Ba1 H1 Mg1 Sb1 (P3m1) was studied in mBEEF, where its formation enthalpy equals -0.83 eV/atom.